[r2SCAN meta-GGA] Mo2As3P [Cm]: distance between the nearest arsenic and phosphorus atoms = 2.36 Å, distance between the nearest molybdenum and phosphorus atoms = 2.49 Å, distance between the nearest molybdenum and arsenic atoms = 2.57 Å